Simulation summary

Crystal & System & Theory & Remark & Result \\
\hline
amorphous Al$_{2}$O$_{3}$ with 7.2×10¹⁴ OH/cm² & reaction Ru(tmm)(CO)3 → Ru(tmm)(CO)2* + CO (Ru(tmm)(CO)3 = tricarbonyl(trimethylenemethane)ruthenium) at a full inhibitor layer of butylphosphonic acid (bound by BuPO3H2 + OH* → PC4H10O3* + H2O; 5.4 per nm²), less one molecule per cell,, at a gas pressure of 10 Pa, in a 1.11 nm² simulation cell & transition-state theory on r²SCAN+rVV10 & not checked against measurements; a structure isn't fully relaxed; from a constrained structure, not a true saddle; one patch of a glass that a learned potential made; other bonds change too; the final products' energy is unknown; the reference layer relaxed to a lower form; the slab has a lower form; with estimated vibrations & common logarithm of the net per-site reaction rate in s⁻¹ at 150 °C, competition from other reactions ignored -69.6; common logarithm of the net per-site reaction rate in s⁻¹ at 250 °C, competition from other reactions ignored -56.3; common logarithm of the net per-site reaction rate in s⁻¹ at 350 °C, competition from other reactions ignored -47.3 \\
a shorted capacitor of polar (Pca21) Hf0.5Zr0.5O2 (001) between Ti-ended TiN(111) electrodes & 8 cation planes thick, ordered alloy, rock-salt TiN strained to fit the film, abrupt single-domain model, polarization counted from cubic fluorite, with 1/6 O removed for each outermost cation at its top interface, polarized away from the top interface & RPBE on r²SCAN+rVV10 geometries & not checked against measurements; the film became distorted at an interface; the reference film became distorted at an interface & top-interface CBO shift from the stoichiometric-interface value -0.04 eV \\